Computed values

Crystal & Symmetry & System & Theory & Result \\
\hline
orthorhombic CoGe$_2$ & No. 64 & +3.6% shear strain between [001] and [100] & AM05 & DOS near E$_F$ (about ±0.4 eV) 0.461 states/eV per atom \\
α-MoB$_2$ & No. 191 & - & WC & DOS near E$_F$ (about ±0.4 eV) 0.488 states/eV per atom \\
orthorhombic Mo$_9$W$_2$Nb & No. 71 & -0.75% biaxial strain in the (010) plane & r2SCAN+SOC & DOS near E$_F$ (about ±0.4 eV) 0.528 states/eV per atom; energy difference ΔE with respect to the unstrained lattice 2.652 meV per atom; average in-plane normal stress (+ tensile, − compressive) -3.583 GPa \\
tetragonal ZnPtIrTa & No. 119 & - & DFT-r2SCAN & DOS near E$_F$ (about ±0.4 eV) 0.299 states/eV per atom \\
trigonal Hg$_3$Cd$_3$S$_2$Se$_4$ & No. 164 & - & vdW-DF-cx & DOS near E$_F$ (about ±0.4 eV) 0.353 states/eV per atom \\
MoNi5 & P-1 & - & DFT-HSE06 & DOS near E$_F$ (about ±0.4 eV) 0.571 states/eV per atom \\
cubic Ag$_3$SbO$_4$ & No. 218 & - & BEEF-vdW & DOS near E$_F$ (about ±0.4 eV) 0.411 states/eV per atom \\
orthorhombic Au$_3$La$_4$Ge & No. 25 & - & TM & DOS near E$_F$ (about ±0.4 eV) 0.931 states/eV per atom \\
rhombohedral C$_3$Si$_{11}$ & No. 160 & - & DFT-r2SCAN & DOS near E$_F$ (about ±0.4 eV) 0.116 states/eV per atom \\
monoclinic AgZnPd$_{10}$ & No. 12 & - & HISS & DOS near E$_F$ (about ±0.4 eV) 0.688 states/eV per atom \\
tetragonal GaBa$_5$ & No. 123 & - & HSE12s & DOS near E$_F$ (about ±0.4 eV) 1.261 states/eV per atom \\
orthorhombic Zn$_3$CaSr$_2$Ba$_6$ & No. 35 & - & HISS+SOC & DOS near E$_F$ (about ±0.4 eV) 1.000 states/eV per atom; mixing energy relative to Ba$_2$SrZn and Ba$_2$CaZn in the P4mm structure 1.592 meV per atom \\